At the r2SCAN meta-GGA level, LBO (LiB3O5) (remark: signs depend on the cell's orientation) shows a piezoelectric stress constant (e15) of 0.24 C/m2, a piezoelectric stress constant (e24) of 0.02 C/m2, a piezoelectric stress constant (e31) of 0.43 C/m2, a piezoelectric stress constant (e32) of -0.51 C/m2 and a piezoelectric stress constant (e33) of 0.32 C/m2.

According to r2SCAN + spin-orbit coupling, hexagonal HoCuGe (space group P6_3/mmc) (remark: The undoped crystal's own electrons and holes change the coefficient by 10 μV/K or more up to 10²¹ per cm³ at 300 K, up to 10²¹ at 600 K and up to 10²¹ at 900 K, and the second set's often at heavier doping and lower temperature too. Those values, of which some even have their sign reversed, hang on the overlap, and on giving electrons and holes the same relaxation time. r2SCAN can close a real gap. In the DFT code and without spin-orbit coupling, HSE06 gives these bands no gap) has an intrinsic σ/τ at 300 K of 160 ×10¹⁸ per Ω m s, an intrinsic σ/τ at 600 K of 160 ×10¹⁸ per Ω m s and an intrinsic σ/τ at 900 K of 160 ×10¹⁸ per Ω m s.

At the r2SCAN+rVV10 level, monoclinic ScTaS4 (space group P2/m) (remark: has imaginary modes) shows a largest imaginary phonon frequency of -115 cm-1, a maximum phonon frequency of 388 cm-1 and a highest LO phonon frequency at Γ of 376 cm-1.

According to r2SCAN meta-GGA, NaCaAlF6·H2O (space group P21/c) has a Na rms displacement from equilibrium along a, ⟨u_a²⟩^(1/2), at 298 K of 0.130 Å, an rms displacement of Na along the b axis at 298 K of 0.131 Å, a Na c-axis RMS displacement at 298 K of 0.112 Å, a Ca rms displacement from equilibrium along a, ⟨u_a²⟩^(1/2), at 298 K of 0.080 Å, an rms displacement of Ca along the b axis at 298 K of 0.084 Å and a Ca c-axis RMS displacement at 298 K of 0.084 Å.

According to r2SCAN + spin-orbit coupling, Ba2SrBN3 (space group P4/mmm) (remark: The undoped crystal's own electrons and holes change the coefficient by 10 μV/K or more up to 10¹⁸ per cm³ at 900 K, and the second set's often at heavier doping and lower temperature too. Those values hang on the gap, and on giving electrons and holes the same relaxation time. r2SCAN usually makes a gap too narrow. HSE06 gives these bands a gap of 1.80 eV) has an undoped a-axis Seebeck coefficient at 600 K of -898 uV/K, an undoped a-axis Seebeck coefficient at 900 K of -610 uV/K, a thermopower S (undoped, c direction, 600 K) of 786 uV/K and a thermopower S (undoped, c direction, 900 K) of 547 uV/K.

At the HSE06 + spin-orbit coupling level, electrons in HfZrO4 (space group P21/c) shows a Seebeck coefficient α for a doping density of 1e+18/cm³ at 300 K of -578 uV/K, a Seebeck coefficient α for a doping density of 1e+19/cm³ at 300 K of -384 uV/K, a Seebeck coefficient α for a doping density of 1e+20/cm³ at 300 K of -215 uV/K and a Seebeck coefficient α for a doping density of 1e+21/cm³ at 300 K of -108 uV/K.

At the r2SCAN meta-GGA level, triclinic BaSrSi4O4N4 (space group P1) (remark: signs depend on the cell's orientation) shows a linear EO (Pockels) coefficient r32 of 0.36 pm/V, a linear EO (Pockels) coefficient r12 of -0.36 pm/V, a linear EO (Pockels) coefficient r61 of -0.33 pm/V, a linear EO (Pockels) coefficient r23 of -0.33 pm/V, a linear EO (Pockels) coefficient r33 of -0.31 pm/V and a linear EO (Pockels) coefficient r43 of 0.20 pm/V.

At the PBEsol on HSE06 bands level, mobile electrons in 3C-SiC (remark: The power factor isn't converged with the carriers' mesh of wavevectors) shows a carrier drift mobility (300 K) of 2400 cm2/V·s, a μw (300 K) of 1300 cm2/V·s, a diffusivity at 300 K of 62 cm²/s, a τm(300 K) of 400 fs, an acoustic-mode share of the electrical resistance to the nearest 5 per cent of 50 and a conductivity effective mass at 300 K of 0.29 m₀.

According to r2SCAN+rVV10, orthorhombic ZrSe5 (space group Cmcm) (remark: has imaginary modes) has a largest imaginary phonon frequency of -14 cm-1.

At the r2SCAN meta-GGA level, monoclinic Mg2Sn2As3P (space group C2) shows a powder d_eff of 76.1 pm/V, a maximum SHG coefficient d for parallel pump and harmonic polarizations of 107 pm/V and a Miller's rule coefficient Δ of 0.137 pm/V.

At the r2SCAN + spin-orbit coupling level, mobile electrons in orthorhombic BaSc2S4 (space group Pnma) shows a Seebeck coefficient α for a doping density of 1e+18/cm³ at 300 K of -450 uV/K, a Seebeck coefficient α for a doping density of 1e+19/cm³ at 300 K of -256 uV/K, a Seebeck coefficient α for a doping density of 1e+20/cm³ at 300 K of -95 uV/K and a Seebeck coefficient α for a doping density of 1e+21/cm³ at 300 K of -21 uV/K.

At the r2SCAN+rVV10 level, trigonal GaSiAsSe (space group P3m1) shows an avg. on-site spring constant k of Ga of 163 N/m, an avg. on-site spring constant k of Si of 206 N/m, an avg. on-site spring constant k of As of 162 N/m and an avg. on-site spring constant k of Se of 140 N/m.

At the r2SCAN+U level, PdCrF6 (space group P-1) (at 300 K) shows a κL of 9.8 W/mK, a kL (no isotope scattering) of 9.9 W/mK, a κL at 100 nm grain size of 7.2 W/mK, a lattice thermal diffusivity αL of 3.5 mm²/s, an isochoric heat capacity per unit volume of 2.84 MJ/(m³ K) and a heat-capacity-weighted anharmonic linewidth (% of frequency) of 2.3.

At the r2SCAN meta-GGA level, rhombohedral NaTmS2 (space group R-3m) (at 600 K) shows a κL of 2.1 W/mK, a kL (no isotope scattering) of 2.1 W/mK, a κL at 100 nm grain size of 1.7 W/mK, a lattice thermal diffusivity αL of 1.1 mm²/s, an isochoric heat capacity per unit volume of 1.86 MJ/(m³ K) and a heat-capacity-weighted anharmonic linewidth (% of frequency) of 4.7.

At the r2SCAN meta-GGA level, hexagonal SrCa4(PO4)3F (space group P6_3) (remark: without LO-TO splitting) shows a highest optical phonon frequency at Γ of 1123 cm-1.

According to r2SCAN meta-GGA, hexagonal Zr5Pb3O (space group P6_3/mcm) has a Zr c-axis RMS displacement at 298 K of 0.087 Å, an rms vibrational amplitude of zirconium in a direction perpendicular to c at 298 K of 0.077 Å, a Pb c-axis RMS displacement at 298 K of 0.081 Å, an rms vibrational amplitude of lead in a direction perpendicular to c at 298 K of 0.070 Å, an O c-axis RMS displacement at 298 K of 0.097 Å and an rms vibrational amplitude of oxygen in a direction perpendicular to c at 298 K of 0.110 Å.